- Fe4VMgSi2 (P4/mmm): PBEsol, at 300 K with vibrations PBEsol volume at 300 K including vibrational effects 11.05 Å3/atom
- HgTiMoO6 (Cm): r2SCAN+D4 E_form -2.12 eV/atom
- CaBr2O4 (C2/m): DFT-r2SCAN static dielectric constant ε_0 9.0
- FeRbSe2 (I-4m2): r2SCAN+rVV10 density 4.65 g/cc, E_coh per atom 3.64 eV/atom
- AuCo2LiO4 (P-3m1): r2SCAN+U volume 9.5 Å3/atom
- Ag2Tl2SiS4 (Ibam): r2SCAN+rVV10 E_form -0.52 eV/atom
- CsLiHf2S5 (C2/m): r2SCAN+rVV10 volume 24.6 Å3/atom
- PdMg2Sb (F-43m): DFT-r2SCAN density 5.86 g/cc, E_coh per atom 2.74 eV/atom, total DOS at the Fermi energy 0.594 per eV per atom
- ReGaNCl7 (Cm): DFT-HSE06 calculated energy gap 1.61 eV
- NH4In2Br3 (P-42m): DFT-r2SCAN E_form -0.63 eV/atom
- LaBr4O4Cl (Pc): DFT-HSE06 calculated smallest valence-to-conduction band separation at the same k-point 2.78 eV
- NbRhSb (Pnma): DFT-r2SCAN magnetization M 0.00 μB/atom
- Tl2Se3(PF6)2 (P-1): r2SCAN+rVV10 density 4.70 g/cc, energy relative to competing phases 24 meV/atom, E_coh per atom 3.89 eV/atom
- CoKC4O4 (R3): r2SCAN+rVV10 E_form -0.84 eV/atom
- Y2SiCl2 (P-3m1): r2SCAN+rVV10 volume 26.1 Å3/atom
- Li3AuS2 (Ibam): r2SCAN, of the electrons alone, at long wavelengths optical anisotropy Δn 0.080, optical index n 2.263
- In2Te2S (Imm2): r2SCAN, averaged at 300 K average effective mass of holes 0.897 m_e
- Tm2LiPS2 (P63mc), temperature: 300: Boltzmann equation in PET-OMat, on a structure that the potential relaxed and DFT didn't proportion of lattice thermal conductivity due to interband phonon tunnelling at 300 K (Boltzmann transport, machine-learned interatomic potential) 2 %, MLIP-BTE ratio of four-phonon to total scattering for heat-conducting modes at T = 300 K 9 %, MLIP-BTE mean free path Λ_50 at 50% thermal conductivity accumulation at 300 K 33.1 nm
- NaMn2AuP2 (I4mm): r2SCAN+rVV10 volume 20.0 Å3/atom
- half-Heusler IrHfSb: DFT-HSE06 calculated smallest valence-to-conduction band separation at the same k-point 1.76 eV
- BePt2Li (Fm-3m): phonons alone in r2SCAN, at 300 K electronic mean free path ℓ at T = 300 K 38.5 nm
- WNbO2F6 (Cm): r2SCAN+rVV10, from the Fermi surface mean intraband plasma frequency 2.66 eV
- Al2MgC2 (P63/mmc): DFT-HSE06 calculated energy gap 0.85 eV
- KScS2O8 (P-3): r2SCAN+rVV10 density 2.80 g/cc, energy relative to competing phases -25 meV/atom, E_coh per atom 5.09 eV/atom; vs experiment: KScS2O8 (monoclinic, KFe(SO4)2 type, C2/m): density 2.49 g/cm³ (directly measured density)